DFT results

r²SCAN predicts that a neutral Ru vacancy (next to 8 Al) in TiRu6Al5 [I4/mmm] (24-atom cell) has a density of states within about 0.4 eV of the Fermi energy of 0.655 states/eV per atom.
BEEF-vdW gives LaNi2AsN [Cmcm] a density of states within about 0.4 eV of the Fermi energy of 0.701 states/eV per atom.
N12-SX gives RhPt3Cu12 [P4/mmm] a density of states within about 0.4 eV of the Fermi energy of 0.345 states/eV per atom.
AM05 gives a substitutional Al impurity at the Fe site in L12 FePd3 (12.5% Al doping) a density of states within about 0.4 eV of the Fermi energy of 0.926 states/eV per atom, a spin polarization P close to the Fermi level of -38.95 %, a total magnetization of the cell of 29.83 μ_B and a maximum local spin moment of 3.307 μ_B.
revTPSS predicts that a neutral Ti vacancy defect in Ti2Nb3CN4 [P-6m2] (40 atoms/cell) has a density of states within about 0.4 eV of the Fermi energy of 0.360 states/eV per atom.
GGA-PBEsol gives Hf substituting for Zr in ZrTa2NbN4 [P4mm] (1 in 4) a density of states within about 0.4 eV of the Fermi energy of 0.377 states/eV per atom.
HSE predicts that HfTiMo2N2 [Imma] has a density of states within about 0.4 eV of the Fermi energy of 0.361 states/eV per atom and a mixing energy relative to HfMoN and TiMoN in the P4/nmm structure of 25.52 meV atom⁻¹.
DFT-LDA predicts that V3Se2S2 [Cm] has a density of states within about 0.4 eV of the Fermi energy of 0.661 states/eV per atom, a spin polarization P close to the Fermi level of 18.11 % and a maximum local spin moment of 1.600 μ_B.